Simulation summary

the reaction Ru(hfac)(CO)* → Ru(hfac)* + CO* on Ru(0001), hfac: hexafluoroacetylacetonate / optB88-vdW//rev-vdW-DF2 (remark: this method puts whole depositions too far uphill) / reaction energy for separately adsorbed reactants and products: 0.05 eV
CH3CC* → CH2CC* + H* on Al/Co-terminated CoAl(110) / optB88-vdW//rev-vdW-DF2 (remark: not checked against measurements) / reaction energy for separately adsorbed reactants and products: 0.16 eV